Relaxed structures from a DFT study of Sn at the coincidence interface of Mo(110) with N-terminated TiN(111)

They can include metastable forms and reference structures, such as a clean host or a free molecule. Learned potentials proposed many of the starting structures, and made any amorphous part.

A periodic cell (Mo82N52SnTi39), relaxed in r2SCAN with the first 40 atoms held:
174
Lattice="7.2762 2.5725 0 -1.819 12.8626 0 -0.2757 -3.5504 21.373" pbc="T T T"
Ti 0.015 -1.74 17.378
Ti 2.944 -1.738 17.407
Ti 1.447 0.794 17.412
Ti 4.363 0.821 17.388
Ti 2.827 3.326 17.446
Ti 5.783 3.336 17.439
Ti 4.052 11.103 17.44
Ti -0.108 3.313 17.484
Ti 4.223 5.902 17.507
Ti -0.28 8.522 17.497
Ti 1.272 5.947 17.57
Ti 2.655 8.497 17.606
Ti 5.615 8.504 17.551
N -0.018 -0.075 18.58
N 2.939 -0.001 18.638
N 1.364 2.379 18.619
N 4.292 2.438 18.578
N 1.493 -2.5 18.743
N 5.896 0.07 18.739
N 2.763 4.922 18.721
N 5.657 4.893 18.734
N -0.099 4.889 18.769
N 4.308 7.502 18.804
N 2.532 10.395 18.79
N 5.403 10.395 18.83
N 1.118 7.726 18.938
Mo 1.327 3.854 20.045
Mo 0.167 -1.526 20.117
Mo 2.932 -1.48 20.129
Mo 4.039 3.883 20.07
Mo 5.771 6.43 20.092
Mo 2.882 6.502 20.074
Mo -0.609 1.146 20.228
Mo 2.06 1.147 20.243
Mo 4.737 1.131 20.185
Mo -0.511 8.806 20.2
Mo 3.935 11.397 20.162
Mo 0.17 6.25 20.304
Mo 4.79 8.903 20.287
Mo 2.164 9.014 20.381
Mo 1.475 3.437 1.007
Mo 4.19 3.446 1.03
Mo 6.911 3.443 1.045
Mo 6.007 6.036 0.962
Mo 0.539 6.054 0.999
Mo 3.259 6.052 0.968
Mo 2.377 8.615 1.012
Mo 5.086 8.636 1.013
Mo 2.348 0.887 1.079
Mo -0.37 8.592 1.1
Mo -1.279 11.184 1.115
Mo 1.455 11.162 1.122
Mo 4.184 11.155 1.1
Mo 3.276 13.77 1.149
Mo -0.349 4.745 3.248
Mo 2.367 4.75 3.246
Mo 4.208 7.316 3.247
Mo 0.515 2.183 3.269
Mo 3.246 2.179 3.284
Mo 5.981 2.183 3.295
Mo 5.084 4.742 3.273
Mo 1.485 7.31 3.273
Mo 0.557 9.87 3.306
Mo 3.282 9.883 3.309
Mo 6.023 9.875 3.286
Mo 5.092 12.445 3.317
Mo -0.383 12.459 3.291
Mo 2.361 12.456 3.314
Mo 2.373 0.904 5.463
Mo 1.459 3.472 5.483
Mo 4.182 3.477 5.476
Mo 6.924 3.456 5.522
Mo 0.562 6.028 5.491
Mo 3.288 6.032 5.496
Mo 6.004 6.038 5.489
Mo -0.353 8.576 5.509
Mo 2.39 8.582 5.491
Mo 5.108 8.593 5.491
Mo -1.313 11.129 5.464
Mo 4.193 11.149 5.511
Mo 1.438 11.154 5.523
Mo 3.26 13.735 5.5
Mo 3.233 2.147 7.707
Mo 5.851 2.14 7.715
Mo 0.527 2.258 7.748
Mo -0.291 4.795 7.708
Mo 2.44 4.789 7.723
Mo 5.126 4.781 7.74
Mo 1.522 7.313 7.738
Mo 4.253 7.347 7.723
Mo 2.389 12.396 7.733
Sn 1.401 -0.46 7.765
Mo -1.23 7.308 7.759
Mo 0.595 9.783 7.75
Mo 3.312 9.858 7.763
Mo 5.066 12.428 7.756
Mo 4.547 0.767 10.048
Mo 2.67 8.448 10.042
Mo 5.562 8.444 10.04
Mo -0.214 8.463 10.042
Mo 4.188 11.04 10.035
Mo 1.308 11.05 10.012
Mo -0.175 3.332 10.072
Mo 2.824 3.325 10.072
Mo 5.852 3.313 10.075
Mo 1.211 5.881 10.06
Mo 4.163 5.892 10.066
Mo -1.689 11.056 10.066
Mo 1.555 0.857 10.168
N 3.038 -0.077 11.297
N 0.051 -0.045 11.319
N 4.347 2.547 11.3
N 1.343 2.585 11.339
N 2.72 5.09 11.349
N 5.664 5.103 11.341
N 1.227 7.611 11.348
N -0.208 10.207 11.308
N 2.687 10.191 11.309
N 5.606 10.173 11.338
N 4.139 12.774 11.321
N -0.226 5.079 11.357
N 4.136 7.625 11.356
Ti 1.52 -0.926 12.531
Ti 2.878 1.667 12.501
Ti 5.839 1.667 12.535
Ti -0.074 1.677 12.565
Ti 1.313 4.232 12.6
Ti 4.253 4.252 12.581
Ti -0.206 6.778 12.623
Ti 2.718 6.789 12.617
Ti 5.647 6.793 12.61
Ti -1.702 9.341 12.56
Ti 1.217 9.342 12.594
Ti 4.14 9.347 12.6
Ti 2.632 11.931 12.551
N 0.06 -1.793 13.736
N 1.452 0.79 13.722
N 4.391 0.792 13.722
N 5.771 3.364 13.741
N -0.127 3.368 13.791
N 2.821 3.364 13.764
N 1.268 5.933 13.815
N 4.203 5.939 13.809
N -0.241 8.488 13.8
N 2.685 8.492 13.816
N 5.61 8.502 13.818
N 1.175 11.066 13.756
N 4.107 11.061 13.776
Ti 0.002 -0.072 14.982
Ti 2.946 -0.081 14.984
Ti 5.88 -0.093 15.006
Ti 1.377 2.485 14.986
Ti 4.331 2.499 14.988
Ti 2.758 5.068 15.045
Ti 5.703 5.059 15.011
Ti -0.286 10.201 15.02
Ti -0.177 5.057 15.076
Ti 1.236 7.63 15.096
Ti 4.162 7.635 15.09
Ti 2.648 10.198 15.051
Ti 5.585 10.204 15.074
N 1.482 -0.923 16.185
N 4.417 -0.924 16.216
N -0.068 1.635 16.211
N 2.877 1.641 16.183
N 5.819 1.646 16.175
N 4.264 4.204 16.239
N 1.316 4.209 16.285
N -0.211 6.774 16.341
N 2.72 6.778 16.345
N 5.657 6.774 16.308
N 1.201 9.35 16.303
N 4.122 9.345 16.336
N -1.74 9.358 16.251

A periodic cell (Mo82N52SnTi39), relaxed in r2SCAN with the first 40 atoms held:
174
Lattice="7.2762 2.5725 0 -1.819 12.8626 0 -0.2757 -3.5504 21.373" pbc="T T T"
Ti 0.015 -1.74 17.378
Ti 2.944 -1.738 17.407
Ti 1.447 0.794 17.412
Ti 4.363 0.821 17.388
Ti 2.827 3.326 17.446
Ti 5.783 3.336 17.439
Ti 4.052 11.103 17.44
Ti -0.108 3.313 17.484
Ti 4.223 5.902 17.507
Ti -0.28 8.522 17.497
Ti 1.272 5.947 17.57
Ti 2.655 8.497 17.606
Ti 5.615 8.504 17.551
N -0.018 -0.075 18.58
N 2.939 -0.001 18.638
N 1.364 2.379 18.619
N 4.292 2.438 18.578
N 1.493 -2.5 18.743
N 5.896 0.07 18.739
N 2.763 4.922 18.721
N 5.657 4.893 18.734
N -0.099 4.889 18.769
N 4.308 7.502 18.804
N 2.532 10.395 18.79
N 5.403 10.395 18.83
N 1.118 7.726 18.938
Mo 1.327 3.854 20.045
Mo 0.167 -1.526 20.117
Mo 2.932 -1.48 20.129
Mo 4.039 3.883 20.07
Mo 5.771 6.43 20.092
Mo 2.882 6.502 20.074
Mo -0.609 1.146 20.228
Mo 2.06 1.147 20.243
Mo 4.737 1.131 20.185
Mo -0.511 8.806 20.2
Mo 3.935 11.397 20.162
Mo 0.17 6.25 20.304
Mo 4.79 8.903 20.287
Mo 2.164 9.014 20.381
Mo 1.471 3.442 1.002
Mo 4.184 3.446 1.028
Mo 6.908 3.444 1.042
Mo 6.003 6.035 0.961
Mo 0.535 6.059 0.997
Mo 3.257 6.058 0.964
Mo 2.373 8.621 1.01
Mo 5.083 8.64 1.007
Mo 2.342 0.892 1.072
Mo -0.374 8.594 1.093
Mo -1.284 11.189 1.111
Mo 1.45 11.168 1.12
Mo 4.182 11.162 1.099
Mo 3.27 13.775 1.143
Mo -0.357 4.75 3.244
Mo 2.36 4.752 3.241
Mo 4.199 7.315 3.241
Mo 0.514 2.186 3.267
Mo 3.237 2.186 3.283
Mo 5.975 2.188 3.29
Mo 5.073 4.754 3.257
Mo 1.478 7.313 3.265
Mo 0.545 9.884 3.307
Mo 3.279 9.883 3.295
Mo 6.015 9.881 3.278
Mo -0.388 12.467 3.299
Mo 2.344 12.472 3.305
Mo 5.081 12.461 3.32
Mo 2.346 0.889 5.498
Mo 1.452 3.472 5.478
Mo 4.177 3.474 5.473
Mo 6.899 3.467 5.489
Mo 0.559 6.024 5.473
Mo 3.285 6.036 5.487
Mo 6.006 6.038 5.49
Mo -0.375 8.599 5.479
Mo 2.371 8.59 5.485
Mo 5.097 8.6 5.481
Mo -1.307 11.174 5.494
Mo 1.429 11.164 5.505
Mo 4.159 11.175 5.493
Mo 3.249 13.741 5.497
Mo 5.969 9.849 7.629
Mo 1.366 -0.424 7.725
Mo 0.564 2.198 7.725
Mo 3.245 2.171 7.7
Mo 5.931 2.151 7.702
Mo -0.3 4.777 7.71
Mo 2.436 4.793 7.71
Mo 5.144 4.781 7.728
Mo 1.527 7.309 7.699
Mo 4.239 7.341 7.723
Mo 0.534 9.913 7.667
Mo 3.265 9.866 7.749
Mo 2.293 12.43 7.732
Mo 5.007 12.438 7.739
Sn -0.213 8.439 9.764
Mo 4.559 0.751 10.041
Mo 4.165 11.038 10.031
Mo 1.351 11.11 10.022
Mo 1.576 0.761 10.067
Mo -0.168 3.305 10.063
Mo 2.827 3.305 10.063
Mo 5.863 3.306 10.06
Mo 1.241 5.84 10.073
Mo 4.176 5.889 10.066
Mo 5.557 8.403 10.056
Mo 2.692 8.454 10.059
Mo -1.615 11.069 10.053
N 0.068 -0.038 11.297
N 3.041 -0.05 11.302
N 1.359 2.538 11.318
N 4.361 2.536 11.288
N 2.739 5.067 11.346
N 5.676 5.088 11.34
N 2.697 10.177 11.339
N 4.154 12.776 11.31
N -0.215 5.046 11.355
N 1.228 7.604 11.421
N 4.146 7.605 11.362
N -0.192 10.211 11.384
N 5.602 10.176 11.418
Ti 1.522 -0.922 12.503
Ti 2.898 1.676 12.537
Ti 5.85 1.662 12.528
Ti -0.058 1.683 12.566
Ti 1.314 4.225 12.598
Ti 4.261 4.245 12.578
Ti -0.206 6.781 12.617
Ti 2.716 6.785 12.598
Ti 5.656 6.785 12.622
Ti -1.713 9.34 12.59
Ti 1.202 9.34 12.611
Ti 4.143 9.342 12.595
Ti 2.641 11.922 12.55
N 0.068 -1.787 13.737
N 1.457 0.795 13.733
N 4.4 0.785 13.724
N 5.778 3.357 13.737
N -0.12 3.363 13.794
N 2.826 3.36 13.76
N 1.279 5.928 13.82
N 4.216 5.928 13.816
N -0.238 8.481 13.822
N 2.683 8.474 13.828
N 5.607 8.494 13.825
N 4.104 11.047 13.787
N 1.177 11.071 13.764
Ti 0.007 -0.076 14.977
Ti 2.949 -0.084 14.985
Ti 5.878 -0.091 15.002
Ti 1.381 2.489 14.992
Ti 4.335 2.495 14.982
Ti 2.77 5.046 15.034
Ti 5.719 5.045 15.014
Ti -0.283 10.207 15.035
Ti -0.173 5.049 15.071
Ti 1.242 7.622 15.116
Ti 4.163 7.624 15.095
Ti 2.653 10.192 15.054
Ti 5.587 10.198 15.084
N 1.484 -0.921 16.187
N 4.417 -0.924 16.217
N -0.061 1.631 16.214
N 2.881 1.642 16.184
N 5.822 1.647 16.177
N 4.271 4.202 16.242
N 1.319 4.209 16.288
N -0.212 6.767 16.345
N 2.723 6.768 16.346
N 5.662 6.768 16.309
N 1.203 9.348 16.305
N 4.122 9.338 16.339
N -1.742 9.358 16.252

A slab (Mo83N52SnTi39), relaxed in r2SCAN with the first 40 atoms held:
175
Lattice="7.2762 2.5725 0 -1.819 12.8626 0 0 0 32.88" pbc="T T F"
Ti 1.447 0.794 12.41
Ti 2.827 3.326 12.444
Ti 5.783 3.336 12.438
Ti 1.125 11.125 12.406
Ti 4.052 11.103 12.439
Ti 2.544 13.684 12.387
Ti 5.472 13.695 12.376
Ti -0.108 3.313 12.483
Ti 4.223 5.902 12.506
Ti -0.28 8.522 12.495
Ti 5.615 8.504 12.55
Ti 1.272 5.947 12.568
Ti 2.655 8.497 12.605
N 1.364 2.379 13.618
N 4.292 2.438 13.577
N 1.12 12.862 13.637
N 5.439 15.36 13.578
N 2.763 4.922 13.72
N 5.657 4.893 13.733
N -0.326 10.363 13.742
N 4.077 12.933 13.737
N -0.099 4.889 13.768
N 4.308 7.502 13.803
N 2.532 10.395 13.789
N 5.403 10.395 13.829
N 1.118 7.726 13.937
Mo 1.327 3.854 15.044
Mo 4.039 3.883 15.068
Mo 5.771 6.43 15.09
Mo 2.882 6.502 15.072
Mo 1.113 11.383 15.127
Mo 5.624 13.909 15.115
Mo 2.06 1.147 15.241
Mo 6.667 3.719 15.226
Mo -0.511 8.806 15.199
Mo 3.935 11.397 15.161
Mo 2.918 13.994 15.183
Mo 0.17 6.25 15.302
Mo 4.79 8.903 15.285
Mo 2.164 9.014 15.379
Sn 4.193 5.983 4.976
N 1.355 2.535 6.51
N 4.301 2.538 6.535
N 2.815 5.123 6.517
N 5.64 5.14 6.492
N 4.177 7.58 6.542
N -0.3 10.196 6.532
N 2.647 10.185 6.548
N 1.092 12.786 6.502
N 4.035 12.778 6.514
N 5.42 15.384 6.496
N -0.178 5.072 6.599
N 1.257 7.62 6.612
N 5.572 10.185 6.567
Ti -0.106 1.634 7.282
Ti 2.828 1.614 7.301
Ti 1.313 4.21 7.345
Ti -0.385 11.915 7.294
Ti 2.559 11.915 7.311
Ti 5.497 11.918 7.335
Ti 3.959 14.479 7.302
Ti 4.244 4.158 7.443
Ti -0.238 6.796 7.418
Ti 1.159 9.361 7.372
Ti 4.103 9.357 7.368
Ti 2.665 6.815 7.518
Ti 5.687 6.815 7.505
N 1.424 0.808 8.778
N -0.115 3.378 8.849
N 2.817 3.392 8.83
N 5.763 3.392 8.8
N 4.092 11.045 8.846
N 1.156 11.053 8.824
N 2.55 13.648 8.789
N 5.49 13.64 8.798
N 1.299 5.933 8.903
N 4.223 5.942 8.922
N -0.246 8.483 8.879
N 2.703 8.485 8.898
N 5.627 8.492 8.898
Ti 1.373 2.48 9.967
Ti 4.323 2.476 9.982
Ti 5.712 5.063 10.02
Ti -0.311 10.204 9.993
Ti 2.639 10.193 10.028
Ti 1.103 12.773 9.959
Ti 4.03 12.772 9.97
Ti 5.435 15.354 9.957
Ti -0.152 5.083 10.098
Ti 2.767 5.068 10.053
Ti 1.241 7.641 10.123
Ti 4.181 7.645 10.126
Ti 5.588 10.203 10.063
N -0.061 1.632 11.201
N 2.872 1.638 11.175
N 4.275 4.201 11.238
N -0.347 11.935 11.173
N 2.587 11.936 11.203
N 5.524 11.936 11.24
N 3.995 14.502 11.169
N 1.329 4.203 11.282
N -0.215 6.785 11.341
N 2.728 6.779 11.348
N 5.676 6.775 11.312
N 1.191 9.364 11.296
N 4.117 9.359 11.335
Mo 2.981 2.506 17.337
Mo 5.728 2.489 17.34
Mo 0.258 2.512 17.375
Mo 2.099 5.075 17.388
Mo 4.807 5.092 17.383
Mo -0.623 12.756 17.374
Mo 2.094 12.763 17.407
Mo 4.815 12.763 17.417
Mo -0.646 5.049 17.468
Mo 1.176 7.624 17.494
Mo 3.908 7.619 17.484
Mo 0.255 10.208 17.453
Mo 3 10.229 17.519
Mo 5.719 10.216 17.492
Mo 2.083 1.208 19.626
Mo 1.2 3.773 19.637
Mo 3.922 3.776 19.625
Mo 6.642 3.778 19.618
Mo 2.977 14.071 19.646
Mo 0.274 6.339 19.682
Mo 3.008 6.342 19.664
Mo 5.739 6.338 19.655
Mo -0.659 8.918 19.677
Mo 2.078 8.922 19.694
Mo 4.817 8.912 19.697
Mo -1.58 11.503 19.652
Mo 1.145 11.5 19.662
Mo 3.882 11.504 19.678
Mo 0.26 2.486 21.861
Mo 2.982 2.491 21.876
Mo 5.709 2.485 21.882
Mo 2.092 5.048 21.887
Mo -0.637 5.057 21.89
Mo 4.813 5.058 21.865
Mo 1.181 7.631 21.895
Mo 3.909 7.63 21.897
Mo 0.266 10.221 21.883
Mo 2.995 10.211 21.888
Mo 5.723 10.219 21.902
Mo -0.653 12.79 21.865
Mo 2.085 12.807 21.881
Mo 4.815 12.793 21.886
Mo 2.104 1.19 24.102
Mo 1.192 3.78 24.11
Mo 3.937 3.765 24.126
Mo 6.64 3.793 24.05
Mo 0.269 6.348 24.138
Mo 3.003 6.349 24.139
Mo 5.745 6.349 24.149
Mo -0.662 8.919 24.116
Mo 4.808 8.918 24.143
Mo -1.578 11.527 24.121
Mo 1.159 11.488 24.061
Mo 3.865 11.514 24.133
Mo 2.992 14.072 24.146
Mo 2.065 8.923 24.155
Mo 0.356 2.437 26.229
Mo 3.065 2.575 26.188
Mo 2.113 5.066 26.234
Mo 4.876 5.055 26.211
Mo 2.927 10.22 26.214
Mo 5.695 10.204 26.235
Mo 0.167 10.258 26.235
Mo 4.741 12.686 26.2
Mo -0.633 5.052 26.259
Mo 1.17 7.645 26.258
Mo 3.908 7.634 26.257
Mo 0.593 12.758 26.401
Mo 5.358 15.38 26.406

A slab (Mo83N52SnTi39), relaxed in r2SCAN with the first 40 atoms held:
175
Lattice="7.2762 2.5725 0 -1.819 12.8626 0 0 0 32.88" pbc="T T F"
Ti 1.447 0.794 12.41
Ti 2.827 3.326 12.444
Ti 5.783 3.336 12.438
Ti 1.125 11.125 12.406
Ti 4.052 11.103 12.439
Ti 2.544 13.684 12.387
Ti 5.472 13.695 12.376
Ti -0.108 3.313 12.483
Ti 4.223 5.902 12.506
Ti -0.28 8.522 12.495
Ti 5.615 8.504 12.55
Ti 1.272 5.947 12.568
Ti 2.655 8.497 12.605
N 1.364 2.379 13.618
N 4.292 2.438 13.577
N 1.12 12.862 13.637
N 5.439 15.36 13.578
N 2.763 4.922 13.72
N 5.657 4.893 13.733
N -0.326 10.363 13.742
N 4.077 12.933 13.737
N -0.099 4.889 13.768
N 4.308 7.502 13.803
N 2.532 10.395 13.789
N 5.403 10.395 13.829
N 1.118 7.726 13.937
Mo 1.327 3.854 15.044
Mo 4.039 3.883 15.068
Mo 5.771 6.43 15.09
Mo 2.882 6.502 15.072
Mo 1.113 11.383 15.127
Mo 5.624 13.909 15.115
Mo 2.06 1.147 15.241
Mo 6.667 3.719 15.226
Mo -0.511 8.806 15.199
Mo 3.935 11.397 15.161
Mo 2.918 13.994 15.183
Mo 0.17 6.25 15.302
Mo 4.79 8.903 15.285
Mo 2.164 9.014 15.379
Sn 4.124 9.323 4.97
N 1.37 2.518 6.518
N 4.313 2.505 6.506
N 5.701 5.106 6.532
N 2.722 10.134 6.537
N 5.505 10.149 6.542
N -0.291 10.169 6.527
N 4.044 12.745 6.508
N 1.112 12.76 6.5
N 5.435 15.351 6.5
N -0.186 5.092 6.566
N 2.762 5.105 6.552
N 1.232 7.632 6.572
N 4.161 7.731 6.558
Ti -0.098 1.624 7.295
Ti 2.841 1.619 7.287
Ti 1.306 4.201 7.346
Ti 4.24 4.202 7.317
Ti -0.378 11.907 7.296
Ti 2.563 11.912 7.314
Ti 5.502 11.917 7.339
Ti 3.958 14.484 7.29
Ti -0.226 6.768 7.398
Ti 2.697 6.771 7.393
Ti 5.649 6.774 7.369
Ti 1.161 9.334 7.372
Ti 4.115 9.338 7.729
N 1.433 0.791 8.786
N 2.818 3.378 8.824
N 5.766 3.37 8.799
N 1.172 11.044 8.821
N 2.558 13.635 8.784
N 5.501 13.625 8.798
N -0.123 3.377 8.851
N 1.287 5.941 8.886
N 4.216 5.951 8.874
N -0.246 8.483 8.868
N 2.687 8.488 8.928
N 5.628 8.503 8.918
N 4.099 11.055 8.883
Ti 1.369 2.469 9.957
Ti 4.319 2.477 9.958
Ti 5.704 5.048 9.979
Ti 2.76 5.054 10.011
Ti -0.302 10.207 9.993
Ti 1.104 12.773 9.96
Ti 4.035 12.767 9.981
Ti 5.439 15.342 9.954
Ti -0.173 5.074 10.071
Ti 1.258 7.64 10.109
Ti 4.179 7.622 10.145
Ti 2.622 10.211 10.085
Ti 5.616 10.217 10.111
N -0.067 1.631 11.192
N 2.872 1.64 11.17
N 4.27 4.202 11.221
N -0.346 11.935 11.174
N 2.587 11.945 11.217
N 3.993 14.509 11.169
N 1.329 4.2 11.269
N -0.205 6.776 11.346
N 2.725 6.767 11.346
N 5.677 6.763 11.307
N 1.187 9.358 11.308
N 4.121 9.354 11.348
N 5.529 11.943 11.252
Mo 2.981 2.506 17.338
Mo 5.728 2.489 17.34
Mo 0.258 2.511 17.375
Mo 2.099 5.074 17.388
Mo 4.807 5.091 17.383
Mo -0.623 12.755 17.374
Mo 2.095 12.763 17.406
Mo 4.816 12.762 17.417
Mo -0.646 5.048 17.468
Mo 1.176 7.623 17.494
Mo 3.908 7.619 17.483
Mo 0.255 10.207 17.453
Mo 3 10.229 17.519
Mo 5.719 10.215 17.492
Mo 2.083 1.207 19.626
Mo 1.2 3.771 19.637
Mo 3.922 3.775 19.625
Mo 6.642 3.777 19.618
Mo 2.977 14.07 19.646
Mo 0.274 6.337 19.682
Mo 3.008 6.341 19.664
Mo 5.739 6.336 19.655
Mo -0.66 8.916 19.677
Mo 2.078 8.921 19.694
Mo 4.816 8.911 19.697
Mo -1.58 11.502 19.652
Mo 1.145 11.499 19.662
Mo 3.882 11.502 19.678
Mo 0.26 2.484 21.861
Mo 2.982 2.489 21.876
Mo 5.709 2.483 21.882
Mo 2.092 5.046 21.887
Mo -0.637 5.055 21.89
Mo 4.813 5.056 21.865
Mo 1.181 7.629 21.895
Mo 3.909 7.628 21.897
Mo 0.267 10.218 21.882
Mo 2.995 10.209 21.888
Mo 5.723 10.217 21.901
Mo -0.653 12.787 21.865
Mo 2.085 12.805 21.881
Mo 4.815 12.791 21.886
Mo 6.64 3.79 24.05
Mo 2.104 1.187 24.103
Mo 1.192 3.778 24.11
Mo 3.938 3.763 24.126
Mo 0.269 6.346 24.138
Mo 3.003 6.346 24.138
Mo 5.745 6.346 24.149
Mo -0.661 8.917 24.115
Mo 4.808 8.916 24.143
Mo -1.578 11.524 24.12
Mo 1.159 11.486 24.061
Mo 3.865 11.511 24.133
Mo 2.992 14.069 24.146
Mo 2.065 8.92 24.155
Mo 0.357 2.434 26.229
Mo 3.067 2.573 26.187
Mo 2.113 5.064 26.234
Mo 4.878 5.052 26.21
Mo 2.929 10.216 26.213
Mo 5.694 10.201 26.235
Mo 0.167 10.255 26.235
Mo 4.742 12.684 26.199
Mo -0.632 5.049 26.259
Mo 1.169 7.642 26.257
Mo 3.908 7.631 26.257
Mo 0.595 12.756 26.401
Mo 5.36 15.378 26.405

A slab (Mo82N52SnTi39), relaxed in r2SCAN with the first 40 atoms held:
174
Lattice="7.2762 2.5725 0 -1.819 12.8626 0 0 0 32.88" pbc="T T F"
Ti 1.447 0.794 12.41
Ti 2.827 3.326 12.444
Ti 5.783 3.336 12.438
Ti 1.125 11.125 12.406
Ti 4.052 11.103 12.439
Ti 2.544 13.684 12.387
Ti 5.472 13.695 12.376
Ti -0.108 3.313 12.483
Ti 4.223 5.902 12.506
Ti -0.28 8.522 12.495
Ti 5.615 8.504 12.55
Ti 1.272 5.947 12.568
Ti 2.655 8.497 12.605
N 1.364 2.379 13.618
N 4.292 2.438 13.577
N 1.12 12.862 13.637
N 5.439 15.36 13.578
N 2.763 4.922 13.72
N 5.657 4.893 13.733
N -0.326 10.363 13.742
N 4.077 12.933 13.737
N -0.099 4.889 13.768
N 4.308 7.502 13.803
N 2.532 10.395 13.789
N 5.403 10.395 13.829
N 1.118 7.726 13.937
Mo 1.327 3.854 15.044
Mo 4.039 3.883 15.068
Mo 5.771 6.43 15.09
Mo 2.882 6.502 15.072
Mo 1.113 11.383 15.127
Mo 5.624 13.909 15.115
Mo 2.06 1.147 15.241
Mo 6.667 3.719 15.226
Mo -0.511 8.806 15.199
Mo 3.935 11.397 15.161
Mo 2.918 13.994 15.183
Mo 0.17 6.25 15.302
Mo 4.79 8.903 15.285
Mo 2.164 9.014 15.379
N 1.363 2.516 6.518
N 4.303 2.508 6.506
N 5.698 5.094 6.538
N -0.303 10.194 6.532
N 1.09 12.778 6.502
N 4.032 12.771 6.514
N 5.424 15.36 6.5
N -0.177 5.085 6.577
N 2.76 5.092 6.557
N 1.23 7.635 6.587
N 4.165 7.645 6.586
N 2.635 10.193 6.555
N 5.572 10.198 6.574
Ti -0.105 1.63 7.282
Ti 2.834 1.625 7.273
Ti 1.299 4.21 7.33
Ti 4.235 4.208 7.303
Ti 1.163 9.346 7.35
Ti -0.385 11.911 7.28
Ti 2.556 11.912 7.297
Ti 5.498 11.915 7.321
Ti 3.952 14.485 7.273
Ti -0.235 6.781 7.384
Ti 2.702 6.784 7.378
Ti 5.639 6.786 7.359
Ti 4.103 9.35 7.371
N 1.431 0.797 8.807
N 2.819 3.379 8.849
N 5.766 3.375 8.822
N 1.159 11.055 8.845
N 2.554 13.647 8.806
N 5.497 13.635 8.82
N -0.117 3.372 8.876
N 1.288 5.933 8.916
N 4.218 5.938 8.901
N -0.245 8.486 8.899
N 2.691 8.491 8.92
N 5.625 8.498 8.921
N 4.093 11.053 8.873
Ti 1.372 2.464 9.946
Ti 5.439 15.34 9.949
Ti 4.322 2.474 9.951
Ti 5.706 5.049 9.969
Ti 2.761 5.055 10.001
Ti -0.303 10.201 9.984
Ti 2.642 10.196 10.017
Ti 5.591 10.205 10.05
Ti 1.106 12.768 9.954
Ti 4.034 12.773 9.964
Ti -0.167 5.067 10.06
Ti 1.248 7.634 10.095
Ti 4.177 7.643 10.088
N -0.066 1.634 11.197
N 2.874 1.64 11.173
N 4.272 4.203 11.226
N -0.345 11.934 11.176
N 2.589 11.936 11.207
N 5.526 11.935 11.243
N 3.994 14.505 11.169
N 1.329 4.204 11.273
N -0.211 6.778 11.333
N 2.729 6.773 11.337
N 5.669 6.769 11.3
N 1.194 9.359 11.295
N 4.12 9.353 11.33
Mo 2.981 2.505 17.342
Mo 5.729 2.488 17.34
Mo 0.263 2.511 17.372
Mo 2.098 5.072 17.387
Mo 4.808 5.088 17.386
Mo -0.625 12.756 17.377
Mo 2.093 12.759 17.406
Mo 4.814 12.76 17.423
Mo -0.648 5.049 17.471
Mo 1.178 7.625 17.499
Mo 3.912 7.614 17.477
Mo 0.251 10.208 17.452
Mo 2.997 10.228 17.517
Mo 5.716 10.214 17.49
Mo 2.084 1.209 19.623
Mo 1.2 3.767 19.636
Mo 3.923 3.769 19.618
Mo 6.639 3.77 19.625
Mo -1.582 11.499 19.649
Mo 2.975 14.069 19.642
Mo 0.272 6.335 19.677
Mo 3.009 6.334 19.666
Mo 5.744 6.33 19.654
Mo -0.656 8.92 19.682
Mo 2.077 8.912 19.683
Mo 4.812 8.918 19.7
Mo 1.145 11.496 19.663
Mo 3.881 11.504 19.683
Mo 0.26 2.47 21.876
Mo 2.994 2.483 21.886
Mo 5.711 2.487 21.882
Mo 2.095 5.041 21.867
Mo 4.818 5.048 21.871
Mo -0.633 5.051 21.882
Mo 1.177 7.638 21.891
Mo 3.911 7.626 21.883
Mo 0.263 10.215 21.882
Mo 2.988 10.216 21.901
Mo 5.722 10.21 21.89
Mo -0.651 12.782 21.872
Mo 2.079 12.8 21.897
Mo 4.804 12.787 21.875
Mo 2.068 1.199 24.101
Mo 3.923 3.749 24.132
Mo 1.177 3.767 24.11
Mo 6.623 3.772 24.115
Mo 0.282 6.343 24.113
Mo 2.995 6.341 24.101
Mo 5.726 6.339 24.131
Mo -0.665 8.934 24.137
Mo 2.106 8.923 24.135
Mo 4.825 8.914 24.129
Mo -1.577 11.515 24.09
Mo 1.151 11.496 24.124
Mo 3.885 11.488 24.118
Mo 3.009 14.061 24.16
Mo 0.33 2.49 26.198
Mo 2.915 2.468 26.219
Mo -0.61 5.071 26.248
Mo 2.108 5.069 26.239
Mo 4.792 5.142 26.214
Mo 1.229 7.638 26.239
Mo 3.933 7.624 26.247
Mo 5.77 10.149 26.221
Mo 0.284 10.16 26.215
Mo -0.708 12.737 26.237
Mo 1.875 12.761 26.204
Mo 3.022 10.234 26.266
Sn 4.709 12.888 26.641
